Simulation summary

| crystal | space group | system | method | remark | result |
|---|---|---|---|---|---|
| Mg2ZrTaN4 | #74 | Imma order with 46% unlike pairs | HSE | doubtful: it includes the strain energy of another functional's geometry | relative energy E_rel (reference: P2/m ordering) -6.997 meV atom⁻¹ |
| Pd3Cu7 | C2/m | - | r²SCAN | - | volume 13 Å3/atom |
| ordered InAlAs0.5P2.5 | #119 | - | MACE-MPA-0 (machine-learned potential) | doubtful: it relaxed to a cell whose proportions differ from the given one's by over 8% | formation energy per atom -0.2 eV per atom |
| In2Al4PSb5 | #8 | -1.2% biaxial strain in the (001) plane | r²SCAN | - | strain-induced change in total energy 3.288 meV atom⁻¹; average in-plane stress (tensile positive) -1.497 GPa |
| ordered HfCuGe0.5Si0.5As | #115 | - | r²SCAN | - | a-axis lattice constant 3.654 angstrom; length of lattice vector c 9.651 angstrom; mass per unit volume 9.469 g/cm3; mean nearest-neighbor separation 2.590 angstrom |
| YPt2Ge2 | #139 | - | r2SCAN+rVV10 | - | volume 18 Å3/atom |
| LaAlP2O6 | #166 | at 10 GPa | MACE-MPA-0+D3(BJ) (machine-learned potential) | - | volume 11 Å3/atom |
| RbCaLuF6 | #174 | - | WC | - | formation energy per atom -3.9 eV per atom |